Computed values

We ran r2SCAN on a (10-14)-oriented rhombohedral AlCuPdSr surface in R3m (top layer Cu, then SrAl) and found that its work function is 3.33 eV.